[hybrid DFT (HSE06)] sodium lithium nitride (Na2LiN9) [#12] (remark: doubtful: it includes the strain energy of another functional's geometry): excess enthalpy over a mechanical mixture of R-3m NaN3 and R-3m LiN3 = 7.817 meV/atom